Computed values

With r2SCAN+rVV10, we obtain for MgI2 (R-3m) a net spin moment of 0.00 Bohr magnetons per atom.
Calculations on tetragonal MnCuAs (P4/nmm) with GGA-PBE yield a net spin moment of 0.00 Bohr magnetons per atom.